Simulation summary

- w-CoO(0001) with a bridging OH density of 5.7 × 10¹⁴ cm⁻² (Co native oxide model), reaction Ru(EtCp)2 → C14H17Ru* + H* (by C-H scission, and then H2O leaves to the gas; Ru(EtCp)2 = bis(ethylcyclopentadienyl)ruthenium) at a full inhibitor layer of aniline (bound by aniline + OH* → C6H6N* + H2O; 3.6 per nm²), less one molecule per cell,, 1.40 nm² of surface per supercell: r²SCAN+rVV10 (remark: an unconfirmed saddle; the reference layer relaxed to a lower form) Bader partial charge on the reacting Co atom in the transition-state structure 1.20 e, Bader partial charge on the reacting O atom in the transition-state structure -1.22 e, Bader partial charge on the reacting C atom in the transition-state structure -0.47 e, Bader partial charge on the reacting H atom in the transition-state structure 0.49 e